IrBa2O4 in I4/mmm, No. 139 / DFT-r2SCAN / formation enthalpy -2.12 eV/atom